First-principles data

formula & symmetry & case & functional & work function [eV] \\
\hline
PtPd & P-6m2 & (11-20) surface, 12.2 Å film & HSE12 & 5.01 \\